First-principles data

compound & space group & system & method & remark & surface energy [J/m²] \\
\hline
Y$_{2}$Mn$_{3}$Al$_{9}$ & Cmcm, no. 63 & (221)-oriented surface & r2SCAN meta-GGA & - & 1.55 \\
NaSbSe2 & P21/c & (102) surface & r2SCAN+rVV10 & - & 0.34 \\
Pt$_{2}$GaSi$_{3}$ & R3m, no. 160 & (01$\bar{1}$5)-oriented surface & r2SCAN meta-GGA & - & 1.13 \\
HfW$_{7}$ & Im$\bar{3}$m, no. 229 & (110)-oriented surface & DFT (PBEsol) & - & 3.29 \\
MgNiIr$_{5}$CdB$_{2}$ & P2/m, no. 10 & (30$\bar{1}$)-oriented surface & r2SCAN meta-GGA & - & 2.05 \\
Sc$_{2}$InO & Cmcm, no. 63 & (010)-oriented surface & r2SCAN+rVV10 & - & 1.19 \\
LiSbO$_{3}$ & Pnna, no. 52 & (011)-oriented surface & r2SCAN+rVV10 & - & 1.30 \\
Zr15WO9N16 & R3 & (40-41) surface & r2SCAN meta-GGA & - & 1.27 \\
MgHgS2 & I-42d & (102) surface & r2SCAN meta-GGA & - & 0.45 \\
SrPbIn$_{2}$Ge$_{8}$N$_{14}$ & P1, no. 1 & (110)-oriented surface & r2SCAN meta-GGA & - & 1.62 \\
GaHf$_{6}$N$_{3}$ & P2$_{1}$/m, no. 11 & (20$\bar{1}$)-oriented surface & r2SCAN meta-GGA & - & 1.60 \\
Ba$_{10}$Ga$_{4}$O & I222, no. 23 & (301)-oriented surface & r2SCAN+rVV10 & perhaps lowered by a distortion & 0.38 \\
Mg4InGa7Te16 & P-4 & (120) surface & r2SCAN meta-GGA & - & 0.50 \\
Cd$_{2}$B$_{2}$O$_{5}$ & P$\bar{1}$, no. 2 & (10$\bar{2}$)-oriented surface & r2SCAN meta-GGA & - & 0.46 \\
tetragonal tungsten bronze Ba$_{3}$Ta$_{5}$O$_{15}$ & - & (110)-oriented surface & r2SCAN meta-GGA & - & 1.18 \\
ScIn$_{2}$F$_{7}$ & Cm, no. 8 & (001)-oriented surface & r2SCAN meta-GGA & - & 0.35 \\
ferroelectric LiTaO$_{3}$ & R3c, no. 161 & (01$\bar{1}$2)-oriented surface & r2SCAN meta-GGA & - & 1.07 \\
Mg$_{3}$Ni$_{2}$ & P4$_{1}$32, no. 213 & (210)-oriented surface, treated as non-magnetic & r2SCAN meta-GGA & - & 1.02 \\
Zr$_{2}$Fe$_{3}$Pd & R$\bar{3}$m, no. 166 & (20$\bar{2}$5)-oriented surface & r2SCAN meta-GGA & - & 2.29 \\
MnFeGa$_{2}$ & P4/mmm, no. 123 & (110)-oriented surface & r2SCAN meta-GGA & - & 1.55 \\
spinel MgSc$_{2}$Se$_{4}$ & Fd$\bar{3}$m, no. 227 & (100)-oriented surface & r2SCAN meta-GGA & may be polar & 0.71 \\
Li2CrO4 & R-3 & (11-20) surface, no spin & r2SCAN+U & - & 0.44 \\
RhSnCl$_{5}$ & P2$_{1}$2$_{1}$2$_{1}$, no. 19 & (210)-oriented surface & r2SCAN meta-GGA & - & 0.02 \\
ZnSiN2 & Pca21 & (010) surface & r2SCAN meta-GGA & - & 2.16 \\
K$_{4}$HgCdTe$_{2}$ & R$\bar{3}$m, no. 166 & (11$\bar{2}$0)-oriented surface & r2SCAN+rVV10 & - & 0.30 \\
La$_{4}$NiBi$_{2}$ & I$\bar{4}$2d, no. 122 & (100)-oriented surface, treated as non-magnetic & DFT (PBEsol) & - & 0.83 \\
MgCd$_{2}$BeS$_{4}$ & Pmn2$_{1}$, no. 31 & (210)-oriented surface & r2SCAN meta-GGA & - & 0.48 \\
TlLa$_{2}$AlTa$_{2}$O$_{10}$ & C2/c, no. 15 & (100)-oriented surface & r2SCAN meta-GGA & may be polar & 1.34 \\
Cd$_{2}$Be$_{3}$Se$_{5}$ & C2, no. 5 & (10$\bar{2}$)-oriented surface & r2SCAN+rVV10 & - & 0.56 \\
MgHfSe$_{3}$ & P6$_{3}$22, no. 182 & (0001)-oriented surface & r2SCAN meta-GGA & may be polar & 2.04 \\
ZrAu4Al2 & I4/mmm & (110) surface & r2SCAN meta-GGA & - & 0.91 \\
Y2CdSe4 & Cmc21 & (131) surface & r2SCAN+rVV10 & - & 0.69 \\